crystal & symmetry & theory & result & experiment \\
\hline
Ni$_6$CrSb & #225 & DFT-PBE & V/N 12.2 Å^3/atom & - \\
RbBrCl$_2$ & #180 & DFT-r2SCAN & formation enthalpy -1.11 eV/atom & RbBrCl2 (phase not stated): formation enthalpy -116.2 kcal/mol (298 K) \\